Simulation summary

At the SCAN+rVV10 level, trigonal Li5Ga4 (#164) shows a density of states within about 0.2 eV of the Fermi level of 0.132 states/eV per atom. According to PBEsol, trigonal SrPtTeO6 (#149) ((0001) plane strained biaxially by -4.5%, remaining dimensions unchanged) (remark: without LO-TO splitting) has a highest zone-center phonon of 707 cm⁻¹.